Calculated properties

PBEsol ΔSCF on r2SCAN+rVV10 geometries predicts that a surface Mo atom (bonded to 10 Mo, and to Cl and Si of the adsorbate; 0.1 Å above the adsorbate-free surface's top heavy atom) beside the adsorbed product of the step SiCl4 → SiCl3* + Cl* on Mo(110) (clean surface) (coverage = 0.89/nm2) (remark: its lab check passed, but had no case like this; the product may have lower forms) has a core-level Mo 3d5/2 binding energy (from the Fermi level, calibrated to one measured line) of 227.83 eV and a core-level Mo 3d5/2 binding-energy shift (relative to the substrate's own line) of -0.06 eV.